Relaxed structures from a DFT study of AsH3 adsorbed on hydroxylated hexagonal La2O3(0001), with 10.0 OH per nm²

They can include metastable forms and reference structures, such as a clean host or a free molecule. Learned potentials proposed many of the starting structures, and made any amorphous part.

A slab (AsH15La36O60), relaxed in r2SCAN+rVV10 with the first 45 atoms held:
112
Lattice="11.7859 0 0 -5.893 10.2069 0 0 0 29" pbc="T T F"
O 1.963 1.134 5
O 5.891 1.134 5
O 9.82 1.134 5
O -0.001 4.536 5
O 3.927 4.536 5
O 7.856 4.536 5
O -1.966 7.938 5
O 1.963 7.938 5
O 5.891 7.938 5
La -0.001 2.267 5.603
La 3.928 2.267 5.603
La 7.856 2.267 5.603
La -1.965 5.67 5.603
La 1.963 5.67 5.603
La 5.892 5.67 5.603
La -3.93 9.072 5.603
La -0.001 9.072 5.603
La 3.928 9.072 5.603
O 3.926 0 7.106
O 7.855 0 7.106
O 11.784 0 7.106
O 1.962 3.402 7.106
O 5.891 3.402 7.106
O 9.82 3.402 7.106
O -0.002 6.805 7.106
O 3.926 6.805 7.106
O 7.855 6.805 7.106
La 1.96 1.131 8.585
La 5.888 1.131 8.585
La 9.817 1.131 8.585
La -0.005 4.533 8.585
La 3.924 4.533 8.585
La 7.853 4.533 8.585
La -1.969 7.936 8.585
La 1.96 7.936 8.585
La 5.888 7.936 8.585
O -0.004 2.265 9.241
O 3.924 2.265 9.241
O 7.853 2.265 9.241
O -1.968 5.668 9.241
O 1.96 5.668 9.241
O 5.889 5.668 9.241
O -3.933 9.07 9.241
O -0.004 9.07 9.241
O 3.924 9.07 9.241
O 5.878 1.049 11.012
O 1.891 1.155 11.036
O 9.89 1.183 11.046
O 5.886 7.938 10.964
O 3.973 4.565 11.113
O 7.779 4.571 11.08
O -1.915 7.88 11.124
O 1.943 7.908 11.13
O -0.003 4.561 11.253
La 3.901 2.207 11.684
La 7.85 2.22 11.687
La -2.067 5.631 11.749
La 2.042 5.645 11.744
La 5.887 5.784 11.735
La 0 9.074 11.659
La 3.989 9.117 11.746
La 0.005 2.25 11.798
La -3.962 9.074 11.751
O 5.841 2.771 13.221
O 2.471 3.161 13.332
O 9.169 3.261 13.348
O -4.047 7.128 13.303
O 4.048 7.288 13.312
O 6.034 9.872 13.255
O 3.622 0.132 13.42
O 8.153 0.249 13.399
H 5.88 3.649 13.68
O 0.049 8.682 13.993
O 1.739 5.801 14.125
O -1.663 5.856 14.119
O 5.847 5.188 14.236
O -0.106 2.369 14.33
La 1.903 1.27 14.72
La 5.892 7.812 14.743
La 5.895 0.779 14.778
La 8.065 4.73 14.817
La 9.63 1.423 14.857
La 3.682 4.563 14.853
La -1.989 8.015 14.915
La 2.108 7.988 14.88
La 0.004 4.634 15.158
O 4.133 2.229 15.724
O 7.408 2.506 15.741
O 4.337 9.431 15.801
O -4.067 9.35 15.871
O 3.904 6.596 16.215
O 7.934 6.655 16.34
O 0.079 6.887 16.268
O -1.898 3.65 16.4
O 1.878 3.631 16.415
O 1.7 9.909 16.402
H 3.764 9.384 16.578
O -1.112 9.648 16.568
H 7.52 2.227 16.657
H 3.988 2.26 16.674
H -4.061 8.82 16.674
H 0.973 9.758 17.022
H -1.855 10.077 17.001
H -0.03 7.367 17.094
H 3.887 6.718 17.168
H 9.606 3.645 17.317
H 7.991 6.52 17.289
H 1.909 3.582 17.373
As -0.096 1.109 17.86
H 10.194 1.121 18.127
H 5.975 10.023 18.634
H 0.169 1.966 19.094

A slab (AsH15La36O60), relaxed in r2SCAN+rVV10 with the first 45 atoms held:
112
Lattice="11.7859 0 0 -5.893 10.2069 0 0 0 29" pbc="T T F"
O 1.963 1.134 5
O 5.891 1.134 5
O 9.82 1.134 5
O -0.001 4.536 5
O 3.927 4.536 5
O 7.856 4.536 5
O -1.966 7.938 5
O 1.963 7.938 5
O 5.891 7.938 5
La -0.001 2.267 5.603
La 3.928 2.267 5.603
La 7.856 2.267 5.603
La -1.965 5.67 5.603
La 1.963 5.67 5.603
La 5.892 5.67 5.603
La -3.93 9.072 5.603
La -0.001 9.072 5.603
La 3.928 9.072 5.603
O 3.926 0 7.106
O 7.855 0 7.106
O 11.784 0 7.106
O 1.962 3.402 7.106
O 5.891 3.402 7.106
O 9.82 3.402 7.106
O -0.002 6.805 7.106
O 3.926 6.805 7.106
O 7.855 6.805 7.106
La 1.96 1.131 8.585
La 5.888 1.131 8.585
La 9.817 1.131 8.585
La -0.005 4.533 8.585
La 3.924 4.533 8.585
La 7.853 4.533 8.585
La -1.969 7.936 8.585
La 1.96 7.936 8.585
La 5.888 7.936 8.585
O -0.004 2.265 9.241
O 3.924 2.265 9.241
O 7.853 2.265 9.241
O -1.968 5.668 9.241
O 1.96 5.668 9.241
O 5.889 5.668 9.241
O -3.933 9.07 9.241
O -0.004 9.07 9.241
O 3.924 9.07 9.241
O 1.884 1.145 11.04
O 5.87 1.058 11.01
O 9.892 1.186 11.046
O 5.889 7.933 10.963
O 3.968 4.569 11.118
O 7.778 4.566 11.078
O -1.893 7.868 11.114
O 1.948 7.921 11.132
O -0.008 4.557 11.235
La 3.888 2.215 11.681
La 7.844 2.214 11.697
La 2.03 5.651 11.742
La 5.888 5.776 11.732
La -3.936 9.045 11.72
La 0.002 9.089 11.671
La 3.991 9.119 11.742
La 0.002 2.263 11.793
La -2.067 5.627 11.755
O 5.798 2.78 13.237
O 2.397 3.165 13.308
O -3.999 7.084 13.29
O 4.063 7.309 13.308
O -5.663 9.856 13.251
O 3.65 0.107 13.368
O 8.159 0.261 13.397
O 9.148 3.261 13.358
H 5.88 3.66 13.688
O 0.062 8.715 14.014
O -1.594 5.834 14.128
O 1.742 5.833 14.106
O 5.854 5.199 14.237
O -0.134 2.349 14.376
La 1.837 1.131 14.594
La 5.912 7.784 14.735
La 5.831 0.807 14.817
La 3.67 4.553 14.828
La 8.081 4.753 14.813
La 9.566 1.445 14.913
La -1.943 7.984 14.929
La 2.129 8.019 14.885
La 0.058 4.607 15.177
O 3.922 2.194 15.72
O 4.4 9.466 15.741
O 7.318 2.57 15.751
O -4.047 9.305 15.866
O 3.947 6.641 16.182
O 0.115 6.893 16.285
O -1.917 3.648 16.395
O -3.812 6.652 16.368
O 1.717 9.985 16.361
H 3.684 2.357 16.641
H -4.024 8.734 16.642
H 3.981 9.349 16.602
O -1.118 9.648 16.575
H 7.448 2.337 16.677
O 2.033 4.085 16.651
H 1.04 9.833 17.035
H -1.867 10.095 16.98
H 3.957 6.646 17.143
H -0.009 7.373 17.11
H -2.118 3.692 17.333
H 8.032 6.48 17.311
H 2.006 4.735 17.36
As 0.785 1.529 17.871
H 2.113 1.468 18.602
H 0.197 0.417 18.73
H 0.26 2.626 18.775

A slab (AsH15La36O60), relaxed in r2SCAN+rVV10 with the first 45 atoms held:
112
Lattice="11.7859 0 0 -5.893 10.2069 0 0 0 29" pbc="T T F"
O 1.963 1.134 5
O 5.891 1.134 5
O 9.82 1.134 5
O -0.001 4.536 5
O 3.927 4.536 5
O 7.856 4.536 5
O -1.966 7.938 5
O 1.963 7.938 5
O 5.891 7.938 5
La -0.001 2.267 5.603
La 3.928 2.267 5.603
La 7.856 2.267 5.603
La -1.965 5.67 5.603
La 1.963 5.67 5.603
La 5.892 5.67 5.603
La -3.93 9.072 5.603
La -0.001 9.072 5.603
La 3.928 9.072 5.603
O 3.926 0 7.106
O 7.855 0 7.106
O 11.784 0 7.106
O 1.962 3.402 7.106
O 5.891 3.402 7.106
O 9.82 3.402 7.106
O -0.002 6.805 7.106
O 3.926 6.805 7.106
O 7.855 6.805 7.106
La 1.96 1.131 8.585
La 5.888 1.131 8.585
La 9.817 1.131 8.585
La -0.005 4.533 8.585
La 3.924 4.533 8.585
La 7.853 4.533 8.585
La -1.969 7.936 8.585
La 1.96 7.936 8.585
La 5.888 7.936 8.585
O -0.004 2.265 9.241
O 3.924 2.265 9.241
O 7.853 2.265 9.241
O -1.968 5.668 9.241
O 1.96 5.668 9.241
O 5.889 5.668 9.241
O -3.933 9.07 9.241
O -0.004 9.07 9.241
O 3.924 9.07 9.241
O 5.88 1.048 11.013
O 1.892 1.158 11.037
O 9.891 1.181 11.046
O 5.885 7.933 10.964
O 3.974 4.572 11.109
O 7.781 4.575 11.078
O -1.916 7.878 11.124
O 1.943 7.904 11.128
O -0.005 4.562 11.25
La 3.906 2.214 11.675
La 7.851 2.222 11.682
La 5.888 5.782 11.738
La -3.963 9.074 11.745
La 0.001 9.07 11.657
La 3.987 9.112 11.747
La 0.004 2.252 11.793
La -2.067 5.63 11.758
La 2.039 5.643 11.751
O 5.848 2.79 13.206
O 6.023 9.872 13.244
O 2.479 3.18 13.315
O 9.166 3.265 13.344
O -4.044 7.144 13.308
O 4.048 7.282 13.322
O 3.633 0.137 13.402
O 8.146 0.242 13.388
H 5.88 3.658 13.683
O 0.045 8.665 13.989
O -1.672 5.844 14.135
O 1.728 5.802 14.14
O -0.097 2.371 14.331
O 5.852 5.191 14.259
La 5.891 0.775 14.745
La 1.925 1.285 14.695
La 5.898 7.825 14.747
La 9.641 1.417 14.839
La 3.676 4.576 14.849
La 8.066 4.711 14.839
La -2 8.014 14.913
La 2.104 7.996 14.898
La -0.003 4.633 15.188
O 4.148 2.239 15.682
O 7.409 2.474 15.751
O 4.333 9.444 15.784
O -4.094 9.399 15.886
O 3.889 6.605 16.231
O -3.829 6.679 16.326
O 0.073 6.89 16.284
O 1.858 3.547 16.397
O -1.901 3.61 16.388
O 1.665 9.925 16.4
O -1.131 9.664 16.549
H 7.549 2.048 16.605
H 4.026 2.264 16.636
H 3.847 9.386 16.616
H -4.078 8.895 16.705
H 0.922 9.762 17
H -1.875 10.094 16.979
H 5.669 4.709 17.07
H -0.039 7.363 17.114
H 3.879 6.686 17.188
H 9.538 3.572 17.284
H -3.711 6.546 17.271
H 1.947 3.492 17.352
H 5.507 2.904 18.322
As 6.362 4.156 18.299
H 5.415 4.897 19.232
